Within HSE06, the cubic Ti₃Zn₂O(001) surface in No. 213 (5.1 Å slab) is found to have a theoretical band gap of 0.00 eV.